Formula; Theory; Longitudinal speed of sound in a polycrystal [km/s]; Transverse speed of sound in a polycrystal [km/s]; Elastic Debye temperature [K]; experiment
antifluorite Mg2Sn; SevenNet-0 (machine-learned potential); 4.037; 2.071; 232.0; Debye temperature 240 K